Computed values

Crystal	System	Functional	Remark	Areal density of contacts from the film's O to the electrode's Ta [per nm²]	Shortest length of contacts from the film's O to the electrode's Ta [Å]	Mean length of contacts from the film's O to the electrode's Ta [Å]	Areal density of contacts from the film's Zr to the electrode's N [per nm²]	Shortest length of contacts from the film's Zr to the electrode's N [Å]	Mean length of contacts from the film's Zr to the electrode's N [Å]
metal–insulator–metal stack (P42/nmc Hf0.5Zr0.5O2 (100) film, TaN (111) electrodes with Ta termination, short-circuited)	8 cation planes thick, ordered alloy, clamped to the polar phase's lattice, pseudocubic indices, fourfold axis in the plane along the polar phase's long axis, rock-salt TaN strained to fit the film, abrupt single-domain model, at the narrower of its two interfaces	r²SCAN+rVV10	not checked against measurements; some inner layers became distorted; an electrode reconstructed; the film reconstructed here	22.7	2.12	2.20	1.3	2.25	2.25